Calculated properties

Sr6Pt2Au (P-31m) / PET-MAD-S 1.6 (machine-learned potential) / isotropic shear modulus μ (Hill approximation): 12.51 GPa / E_Hill: 32.55 GPa / elastic constant C11: 43.83 GPa / elastic constant C12: 19.86 GPa / elastic constant C13: 19.45 GPa / elastic constant C33: 40.68 GPa
Ti₂V₄MoWC₄ (No. 8) / MACE-MPA-0 (machine-learned potential) / isotropic shear modulus μ (Hill approximation): 87.56 GPa / E_Hill: 233.7 GPa / νH: 0.334 / polycrystalline longitudinal sound velocity: 6.922 km s⁻¹ / polycrystalline transverse sound velocity: 3.453 km s⁻¹ / θD from the mean sound velocity: 506.3 K
CdHg₃ZnSe₅ (No. 44) / PET-MAD-S 1.6 (machine-learned potential) / isotropic shear modulus μ (Hill approximation): 16.37 GPa / E_Hill: 44.21 GPa / νH: 0.351 / polycrystalline longitudinal sound velocity: 3.199 km s⁻¹ / polycrystalline transverse sound velocity: 1.534 km s⁻¹ / θD from the mean sound velocity: 169.0 K
MoCo₄Pt (No. 216) / MACE-MPA-0 (machine-learned potential) / isotropic shear modulus μ (Hill approximation): 103.1 GPa / E_Hill: 267.3 GPa / elastic constant C11: 344.4 GPa / elastic constant C12: 156.2 GPa / elastic constant C44: 109.5 GPa / νH: 0.296
Zr₂WCo₃AlGe₂ (No. 6) / PET-OMat-S (machine-learned potential) / isotropic shear modulus μ (Hill approximation): 74.33 GPa / E_Hill: 193.5 GPa / νH: 0.302 / polycrystalline longitudinal sound velocity: 5.441 km s⁻¹ / polycrystalline transverse sound velocity: 2.899 km s⁻¹ / θD from the mean sound velocity: 391.7 K
Nb₅Ni₂ (No. 139), on the lattice of Nb5Pd2 / MACE-MPA-0 (machine-learned potential) / isotropic shear modulus μ (Hill approximation): 40.97 GPa / E_Hill: 110.6 GPa / elastic constant C11: 189.9 GPa / elastic constant C12: 97.03 GPa / elastic constant C13: 77.23 GPa / elastic constant C33: 225.4 GPa
BeFe₂Si (No. 123) / PBEsol (remark: doubtful: differences from other cells or methods may come from unequal k-meshes, smearings or other settings) / isotropic shear modulus μ (Hill approximation): 133.6 GPa / E_Hill: 336.5 GPa / elastic constant C11: 359.3 GPa / elastic constant C12: 167.6 GPa / elastic constant C13: 165.9 GPa / elastic constant C33: 382.9 GPa
C₃H₅Br₅NNb (No. 33) / rVV10 / isotropic shear modulus μ (Hill approximation): 5.40 GPa / E_Hill: 14.04 GPa / νH: 0.300
BaZnIn (No. 12) / PET-OMAD-S (machine-learned potential) / isotropic shear modulus μ (Hill approximation): 19.03 GPa / E_Hill: 47.73 GPa / νH: 0.254 / polycrystalline longitudinal sound velocity: 3.019 km s⁻¹ / polycrystalline transverse sound velocity: 1.734 km s⁻¹ / θD from the mean sound velocity: 189.4 K
Mg₃WPt₁₂ (No. 123) / SevenNet-l3i5 (machine-learned potential) / isotropic shear modulus μ (Hill approximation): 70.92 GPa / E_Hill: 191.5 GPa / elastic constant C11: 287.4 GPa / elastic constant C12: 179.2 GPa / elastic constant C13: 177.6 GPa / elastic constant C33: 271.1 GPa
V₆CuCo (No. 200) / SevenNet-l3i5 (machine-learned potential) / isotropic shear modulus μ (Hill approximation): 58.31 GPa / E_Hill: 158.9 GPa / elastic constant C11: 267.2 GPa / elastic constant C12: 156.3 GPa / elastic constant C44: 60.33 GPa / νH: 0.363
V₃Mo₃Ge₂ (No. 25) / MACE-MPA-0 (machine-learned potential) / isotropic shear modulus μ (Hill approximation): 100.6 GPa / E_Hill: 258.7 GPa / νH: 0.286 / polycrystalline longitudinal sound velocity: 6.303 km s⁻¹ / polycrystalline transverse sound velocity: 3.450 km s⁻¹ / θD from the mean sound velocity: 470.9 K
Ba₂Mg₂As₂O (No. 139) / MACE-MPA-0 (machine-learned potential) / isotropic shear modulus μ (Hill approximation): 25.87 GPa / E_Hill: 62.06 GPa / elastic constant C11: 77.10 GPa / elastic constant C12: 33.62 GPa / elastic constant C13: 16.37 GPa / elastic constant C33: 42.85 GPa
Pt₂AgCu₂ (No. 107) / EAM (force field) / isotropic shear modulus μ (Hill approximation): 49.22 GPa / E_Hill: 133.5 GPa / elastic constant C11: 239.7 GPa / elastic constant C12: 111.1 GPa / elastic constant C13: 134.4 GPa / elastic constant C33: 168.6 GPa
CoPtFe₆ (No. 187) / EAM (force field) (remark: not the ground state) / isotropic shear modulus μ (Hill approximation): 28.95 GPa / E_Hill: 81.52 GPa / elastic constant C11: 180.1 GPa / elastic constant C12: 160.1 GPa / elastic constant C13: 91.95 GPa / elastic constant C33: 283.2 GPa
GaB₃N₂P₂ (No. 6) / PET-MAD-S 1.6 (machine-learned potential) / isotropic shear modulus μ (Hill approximation): 60.47 GPa / E_Hill: 157.6 GPa / νH: 0.303 / polycrystalline longitudinal sound velocity: 7.994 km s⁻¹ / polycrystalline transverse sound velocity: 4.250 km s⁻¹ / θD from the mean sound velocity: 619.1 K
FeAsP (No. 10) / PBEsol / isotropic shear modulus μ (Hill approximation): 140.3 GPa / E_Hill: 333.5 GPa / νH: 0.188 / polycrystalline longitudinal sound velocity: 7.428 km s⁻¹ / polycrystalline transverse sound velocity: 4.603 km s⁻¹
Ag2Te (Cmcm) / LDA (remark: doubtful: it relaxed to a cell whose proportions differ from the given one's by over 8%) / isotropic shear modulus μ (Hill approximation): 13.63 GPa / E_Hill: 36.94 GPa / νH: 0.355 / polycrystalline longitudinal sound velocity: 2.744 km s⁻¹ / polycrystalline transverse sound velocity: 1.300 km s⁻¹ / θD from the mean sound velocity: 151.9 K; vs lab value: Ag2Te (α, monoclinic, P21/c): Debye temperature = 150 K (80 K)
Cu₂MnSiSSe₃ (No. 8) / PET-OMat-S (machine-learned potential) / isotropic shear modulus μ (Hill approximation): 26.46 GPa / E_Hill: 70.03 GPa / νH: 0.323 / polycrystalline longitudinal sound velocity: 4.638 km s⁻¹ / polycrystalline transverse sound velocity: 2.369 km s⁻¹ / θD from the mean sound velocity: 286.0 K
Co₂NiPd₃ (No. 156) / MACE-MPA-0 (machine-learned potential) / isotropic shear modulus μ (Hill approximation): 65.21 GPa / E_Hill: 173.0 GPa / elastic constant C11: 268.9 GPa / elastic constant C12: 141.2 GPa / elastic constant C13: 98.43 GPa / elastic constant C33: 285.5 GPa
HfZr₂SiO₈ (No. 71) / SevenNet-0+D3(BJ) (machine-learned potential) / isotropic shear modulus μ (Hill approximation): 81.87 GPa / E_Hill: 216.8 GPa / νH: 0.324 / polycrystalline longitudinal sound velocity: 7.143 km s⁻¹ / polycrystalline transverse sound velocity: 3.646 km s⁻¹ / θD from the mean sound velocity: 537.0 K
Be₂Hg₃S₄Se (No. 44) / MACE-MPA-0 (machine-learned potential) / isotropic shear modulus μ (Hill approximation): 16.32 GPa / E_Hill: 44.70 GPa / νH: 0.370 / polycrystalline longitudinal sound velocity: 3.543 km s⁻¹ / polycrystalline transverse sound velocity: 1.612 km s⁻¹ / θD from the mean sound velocity: 193.5 K
La₃In₃ZrTe₈ (No. 166) / PET-OMAD-S (machine-learned potential) / isotropic shear modulus μ (Hill approximation): 13.05 GPa / E_Hill: 33.10 GPa / elastic constant C11: 40.29 GPa / elastic constant C12: 12.72 GPa / elastic constant C13: 18.57 GPa / elastic constant C33: 33.58 GPa
CaLaGaSn (No. 38) / PET-OMat-S (machine-learned potential) / isotropic shear modulus μ (Hill approximation): 23.39 GPa / E_Hill: 59.90 GPa / νH: 0.281 / polycrystalline longitudinal sound velocity: 3.867 km s⁻¹ / polycrystalline transverse sound velocity: 2.136 km s⁻¹ / θD from the mean sound velocity: 228.7 K